- trigonal Pt₂PdCo₃ [P3m1]: r2SCAN V/N 13.3 Å^3/atom
- orthorhombic Sc₄AsTe₃ [Cmmm]: PBEsol V/N 23.4 Å^3/atom
- cubic TiMnRhGe [F4̄3m]: BLYP V/N 14.1 Å^3/atom
- rhombohedral N [R3̄c], at 0.5 GPa: rev-vdW-DF2 (remark: doubtful: the pseudopotential, basis or grid may have caused an error) V/N 18.5 Å^3/atom
- tetragonal ordered Ta₀.₅Nb₀.₅Zn₂Tl [P4/mmm], +1% biaxial strain in the (110) plane: r2SCAN V/N 17.3 Å^3/atom
- Y2NiGe3 [P6/mmm], +3% biaxial strain in the (11-20) plane: PBEsol V/N 19.9 Å^3/atom
- RbKNaSb [P-6m2]: SevenNet-l3i5 (machine-learned potential) V/N 40.2 Å^3/atom
- trigonal TlGaSTe [P3m1], +3% biaxial strain in the (0001) plane: vdW-DF-C09 V/N 29.8 Å^3/atom